DFT results

Task: estimate the PBEsol result for cubic BaMg [Fd-3m].
Answer: cell volume per atom 34.4 Å³/atom